[transition-state theory on rev-vdW-DF2//r2SCAN+rVV10] amorphous SiO2 with 4.1 OH per nm², bis(cyclopentadienyl)cobalt adsorbed on a full inhibitor layer of (dimethylamino)trimethylsilane (bound by SiMe3(NMe2) + H* → SiC3H9* + C2H7N; 2.8 per nm²), 1.45 nm² cell (remark: not checked against measurements; one patch of a glass that a learned potential made; the slab has a lower form; with estimated vibrations): Arrhenius parameter Ea of molecular desorption at 250 °C = 0.33 eV, log10 of the molecular desorption rate constant in s⁻¹ at 150 °C = 12.2, log10 of the molecular desorption rate constant in s⁻¹ at 250 °C = 13.0